Task: estimate the RPBE result for Cr/Co(0001) (single adatom) (remark: functionals disagree on its spin).
Answer: distance to the nearest Co atom (at its lowest site) 2.46 Å, height above the clean surface's outermost atom (at its lowest site) 1.97 Å, Bader charge (at its lowest site) 0.50 e and magnitude of its Hirshfeld spin moment (at its lowest site) 4.19 μB